First-principles data

Compound  Space group  System  Theory  Remark  Result
monoclinic ScTi₅N₄  C2/m, #12  -  DFT (r2SCAN)  −2.29 eV on another face  OH adsorption energy using the regularized-restored SCAN (r²SCAN) functional -1.916 eV
YRhGa  Pnma  -  DFT (r2SCAN)  -  specific surface energy of the easiest face in its most favourable termination 1.27 J/m^2
tetragonal zirconium silicon telluride (001)  P4/nmm, #129  -  r2SCAN+D4  -  specific surface energy 0.18 J/m^2
In2BiSb  I-42d  (102) surface  r2SCAN+rVV10  -  specific surface energy 0.49 J/m^2